Calculated properties

| Crystal | Symmetry | Theory | Formation energy per atom [eV atom⁻¹] |
|---|---|---|---|
| Ag₂Mg₃Sr | P6/mmm, No. 191 | r2SCAN | -0.21 |
| Pd8PtAl2 | C2/m | r2SCAN | -0.48 |